Simulation summary

[DFT-HSE06] Ti2CuAl3 (P63/mmc), (10-10) surface, 4.4 Å film (remark: doubtful: it includes the strain energy of another functional's geometry): surface energy = 1.82 J/m²
[r²SCAN+SOC] monoclinic BiPdMg4(001) slab (No. 15), film thickness 7.9 Å (remark: doubtful: it includes the strain energy of another functional's geometry): surface energy = 0.82 J/m²
[BLYP] tetragonal CoRh(110) slab (No. 141), film thickness 10.2 Å (remark: doubtful: it includes the strain energy of another functional's geometry): surface energy = 1.76 J/m²
[MACE-MPA-0 (machine-learned potential)] orthorhombic CoNbTa(110) slab (No. 69), film thickness 8.5 Å: surface energy = 2.47 J/m²
[MACE-MPA-0 (machine-learned potential)] trigonal VNb2TaC2(11-20) slab (No. 156), film thickness 9.2 Å: surface energy = 2.84 J/m²
[DFT (LDA)] cubic Sn2Sc6O(111) slab (No. 225), film thickness 10.2 Å (remark: doubtful: it includes the strain energy of another functional's geometry): surface energy = 1.45 J/m²
[EAM (force field)] Zr4Cu3 (I4/mmm), (110) surface, 11.4 Å film: surface energy = 1.24 J/m²
[DFT-PBEsol] rhombohedral WNbTa2C4(11-20) slab (No. 160), film thickness 6.2 Å: surface energy = 3.27 J/m²
[r²SCAN+rVV10] LaRhNiSnAs (P4/nmm), (101) surface, 11.9 Å film (remark: doubtful: it includes the strain energy of another functional's geometry): surface energy = 1.28 J/m²
[vdW-DF2] orthorhombic dicalcium plumbide(100) slab (No. 62), film thickness 11.0 Å (remark: doubtful: it includes the strain energy of another functional's geometry): surface energy = 0.51 J/m²
[PET-OMat-S (machine-learned potential)] orthorhombic In4NiCa(110) slab (No. 63), film thickness 8.5 Å: surface energy = 0.68 J/m²
[DFT-HSE06] tetragonal Al2Hf3(100) slab (No. 136), film thickness 11.2 Å (remark: doubtful: it includes the strain energy of another functional's geometry): surface energy = 2.13 J/m²
[optPBE-vdW] Ti3WIr2 (P4/mmm), (110) surface, 8.8 Å film (remark: doubtful: it includes the strain energy of another functional's geometry): surface energy = 2.28 J/m²
[DFT-PBEsol] rhombohedral Al2CuAg2(11-20) slab (No. 160), film thickness 5.7 Å: surface energy = 1.18 J/m²
[HSE12s] monoclinic Zn5Au(010) slab (No. 11), film thickness 8.0 Å (remark: doubtful: it includes the strain energy of another functional's geometry): surface energy = 0.93 J/m²
[DFT-HSE06] Zr2InN (Cmcm), (001) surface, 6.9 Å film (remark: doubtful: it includes the strain energy of another functional's geometry): surface energy = 1.30 J/m²
[AM05] trigonal ordered Mg0.5Hg0.25Zn0.25Te(11-20) slab (No. 156), film thickness 6.7 Å (remark: doubtful: it includes the strain energy of another functional's geometry): surface energy = 0.27 J/m²
[DFT-r2SCAN] Sc2In3 (P4/m), (100) surface, 10.6 Å film: surface energy = 1.08 J/m²
[DFT-HSE06] tetragonal RhRuZr4(101) slab (No. 123), film thickness 6.2 Å (remark: doubtful: it includes the strain energy of another functional's geometry): surface energy = 1.98 J/m²
[HSE12s] orthorhombic CdPb2SSe2(100) slab (No. 44), film thickness 10.3 Å (remark: doubtful: it includes the strain energy of another functional's geometry): surface energy = 0.53 J/m²
[DFT-HSE06] rhombohedral Pt3Te2(10-10) slab (No. 155), film thickness 7.8 Å (remark: doubtful: it includes the strain energy of another functional's geometry): surface energy = 0.66 J/m²
[DFT-PBEsol] tetragonal chromium monophosphide(100) slab (No. 109), film thickness 9.0 Å (remark: doubtful): surface energy = 2.62 J/m²
[DFT-r2SCAN] BaY2NiO5 (Immm), (100) surface, 7.5 Å film (remark: not the ground state): surface energy = 1.30 J/m²
[PET-MAD-S 1.6 (machine-learned potential)] orthorhombic InAg3(001) slab (No. 59), film thickness 10.2 Å: surface energy = 0.78 J/m²
[PET-OMat-S (machine-learned potential)] tetragonal CuNiSc(110) slab (No. 107), film thickness 6.8 Å: surface energy = 1.21 J/m²
[DFT-PBEsol] tetragonal trititanium aluminide(100) slab (No. 139), film thickness 5.9 Å: surface energy = 2.03 J/m²
[N12-SX] orthorhombic AlCsSe2(110) slab (No. 40), film thickness 8.3 Å (remark: doubtful: it includes the strain energy of another functional's geometry): surface energy = 0.43 J/m²
[r²SCAN+rVV10] Mo4Cr (I4/m), (110) surface, 14.6 Å film: surface energy = 3.67 J/m²
[DFT-r2SCAN] hexagonal InAg2Au3(11-20) slab (No. 187), film thickness 8.9 Å: surface energy = 0.74 J/m²
[DFT-r2SCAN] orthorhombic Au2TlRbI4(001) slab (No. 23), film thickness 4.3 Å: surface energy = 0.09 J/m²
[PET-MAD-S 1.6 (machine-learned potential)] tetragonal W5As4(110) slab (No. 87), film thickness 13.6 Å: surface energy = 1.13 J/m²
[DFT-PBEsol] orthorhombic V5Ti(100) slab (No. 65), film thickness 10.8 Å: surface energy = 2.50 J/m²